{"formula": "unpassivated (101̄0) face of wurtzite ZnO", "case": "ordered monolayer of the thiol C11H25NS (R-SH → RS* + H*, R = 11-aminoundecyl, H* on a surface anion), Γ = 3.98 molecules nm⁻², 2/cell", "xc": "rev-vdW-DF2", "remark": "not checked against measurements", "reaction energy per molecule (from the uncoated surface and the gas, negative if favourable) [eV]": -2.74, "reaction energy per area (from the uncoated surface and the gas, negative if favourable) [eV/nm²]": -10.9}